Simulation summary

With DFT (LDA), we obtain for C12H4F4Cl2O2 (P-1) (remark: doubtful) an effective mass of electrons of 3.13 m_0.

With DFT (r2SCAN), we obtain for Ni2In-type BaF2 (at 8 GPa) an effective mass of electrons of 0.56 m_0.

With MS-B86bl, we obtain for ZrSnSi2O8 (I-4) (+3% biaxial strain in the (001) plane, other dimensions held) an effective mass of electrons of 0.43 m_0.

Calculations on In2YRbBr6 (R3) (on the lattice of RbYIn2Cl6) with r²SCAN+rVV10 yield an effective mass of electrons of 1.68 m_0.